Simulation summary

clean Pt(111), reaction Ru(tmm)(CO)3 → C7H5O3Ru* + H* (by C-H scission; Ru(tmm)(CO)3 = tricarbonyl(trimethylenemethane)ruthenium), cell footprint 1.07 nm², gas pressure set to 10 Pa / transition-state theory on r2SCAN+rVV10 (remark: this method missed its lab check on sticking probabilities; its electronic state is in doubt; with estimated vibrations) / log10 of the backward rate constant (s⁻¹) at 250 °C: 6.3 / log10 of the reactive uptake coefficient at 250 °C: 0.0
clean Ru(0001), reaction HfCl4 → HfCl3* + Cl* at a full inhibitor layer of thiophene (bound by thiophene → C4H4S*; 2.5 per nm²), less one molecule per cell,, cell footprint 1.57 nm², gas pressure set to 10 Pa / transition-state theory on optB88-vdW//r2SCAN+rVV10 (remark: not checked against measurements; an unconfirmed saddle; with estimated vibrations) / log10 of the backward rate constant (s⁻¹) at 250 °C: 11.5 / log10 of the reactive uptake coefficient at 250 °C: 0.0
clean W(110), reaction HfCp(NMe2)3 → C11H22HfN3* + H* (by C-H scission; HfCp(NMe2)3 = (cyclopentadienyl)tris(dimethylamido)hafnium) at a full inhibitor layer of acetylacetone (enol) (bound by Hacac → C5H7O2* + ½ H2; 2.7 per nm²), cell footprint 1.48 nm², gas pressure set to 10 Pa / transition-state theory on rev-vdW-DF2//r2SCAN+rVV10 (remark: not checked against measurements; a product has no bond to the surface, and might desorb; with estimated vibrations) / log10 of the backward rate constant (s⁻¹) at 250 °C: 1.2
bare TiN(100), reaction [C2H3O2]* + WCl5 → Cl* + [C2H3O2]WCl4* at a full inhibitor layer of acetic acid (bound by AcOH → C2H3O2* + ½ H2; 5.6 per nm²), 1.78 nm² cell, gas at 10 Pa / transition-state theory on optB88-vdW//r2SCAN+rVV10 (remark: not checked against measurements; an unconfirmed saddle; each molecule is taken to wait as the bound ion; in the adsorbed product the ligand only bridges to the surface; with estimated vibrations) / log10 of the backward rate constant (s⁻¹) at 400 °C: 10.6
amorphous HfO2 with 6.7 OH per 100 Å² of surface, reaction O-H* + Hf(OtBu)4 → O-Hf(OtBu)3* + tBuOH (Hf(OtBu)4 = tetrakis(tert-butoxo)hafnium) at a full inhibitor layer of butanethiol (bound by BuSH + OH* → C4H9S* + H2O; 3.3 per nm²), less one molecule per cell,, cell footprint 1.19 nm², gas pressure set to 10 Pa / transition-state theory on HSE06-D3(BJ)//r2SCAN+rVV10 (remark: not checked against measurements; an unconfirmed saddle; one patch of a glass that a learned potential made; with estimated vibrations) / log10 of the backward rate constant (s⁻¹) at 250 °C: 11.3 / log10 of the reactive uptake coefficient at 250 °C: -4.2
methylated a-SiO2 slab modeling SiOCH, bearing 2.8 Si-CH3 groups and 1.4 OH groups per nm², reaction O-H* + Ir(acac)3 → O-Ir(acac)2* + Hacac (Ir(acac)3 = tris(acetylacetonato)iridium) at a full inhibitor layer of (dimethylamino)trimethylsilane (bound by SiMe3(NMe2) + H* → SiC3H9* + C2H7N; 0.7 per nm²), cell footprint 1.45 nm², gas pressure set to 10 Pa / transition-state theory on HSE06-D3(BJ)//r2SCAN+rVV10 (remark: not checked against measurements; one patch of a glass that a learned potential made; the slab may have a lower form; with estimated vibrations) / log10 of the backward rate constant (s⁻¹) at 250 °C: 5.2 / Arrhenius activation energy for desorption of the gaseous product at 250 °C: 1.64 eV / lg(k_des/s⁻¹) for gaseous product desorption, T = 250 °C: 2.0
clean Mo(110), reaction [C3H5O]* + MoCl5 → Cl* + [C3H5O]MoCl4* at a full inhibitor layer of acetone (bound by acetone → C3H5O* + ½ H2; 4.6 per nm²), cell footprint 1.54 nm², gas pressure set to 10 Pa / transition-state theory on r2SCAN+rVV10 (remark: not checked against measurements; each molecule is taken to wait as the bound ion; from a constrained structure, not a true saddle; the top may be a constrained point on the way into the layer; with estimated vibrations) / log10 of the backward rate constant (s⁻¹) at 400 °C: 9.4
clean Cu(111), reaction Hf(NMe2)4 → C8H23HfN4* + H* (by C-H scission; Hf(NMe2)4 = tetrakis(dimethylamido)hafnium) at a full inhibitor layer of 1,3-dimethylimidazol-2-ylidene (bound by IMe → C5H7N2* + ½ H2; 3.4 per nm²), less one molecule per cell,, cell footprint 1.48 nm², gas pressure set to 10 Pa / transition-state theory on optB88-vdW//r2SCAN+rVV10 (remark: not checked against measurements; a product has no bond to the surface, and might desorb; from a constrained structure, not a true saddle; its electronic state is in doubt; the inhibitors move aside, over an unknown barrier; with estimated vibrations) / log10 of the backward rate constant (s⁻¹) at 250 °C: 10.8